Crystal  Space group  Theory  Lowest q = 0 optical phonon frequency ν_opt (minus sign if imaginary) [cm-1]
Ni3Co3Fe2  No. 99  EAM (force field)  146.8